DFT results

Nb<sub>3</sub>S<sub>2</sub> in I4/mmm by r²SCAN+rVV10 -> formation energy per atom -0.9 eV/atom
SnCdTeO<sub>6</sub> in P312 by HSE -> formation energy per atom -1.3 eV/atom
ordered Mg<sub>0.6</sub>Hg<sub>0.4</sub>Se in I-4m2 by r²SCAN -> formation energy per atom -1.0 eV/atom
CaO in Pm-3m by r²SCAN+rVV10 -> formation energy per atom -2.8 eV/atom [measured: CaO (lime, Fm-3m): formation enthalpy -635.09 kJ/mol (298 K, calorimetry)]
In<sub>3</sub>Zr<sub>5</sub> in P6<sub>3</sub>/mcm by r²SCAN -> formation energy per atom -0.3 eV/atom
alpha-UO<sub>3</sub> in P-3m1, non-spin-polarized by HSE -> formation energy per atom -3.1 eV/atom [measured: UO3 (phase not stated): formation enthalpy -294 kcal/mol, or -3.187 eV/atom (298 K)]
Ga<sub>4</sub>Mg<sub>7</sub>Sr<sub>3</sub> in C2/m by r²SCAN -> formation energy per atom -0.3 eV/atom
W by r²SCAN -> formation energy per atom 0.0 eV/atom
ZrScN in P-6m2 by r²SCAN -> formation energy per atom -1.4 eV/atom
Cu<sub>7</sub>CaO<sub>12</sub> in Im-3 by r²SCAN -> formation energy per atom -0.9 eV/atom
PrSbTe in P4/nmm by r²SCAN -> formation energy per atom -1.4 eV/atom
BaZr5O11 in P21/c by r²SCANh -> formation energy per atom -3.6 eV/atom